Sr3ErRhO6 (R-3c, No. 167)
functional: the Bethe-Salpeter equation for an X-ray absorption spectrum (on r2SCAN's bands)
Bethe–Salpeter O 1s photoabsorption cross section at the lowest-energy peak: 1.71 Mb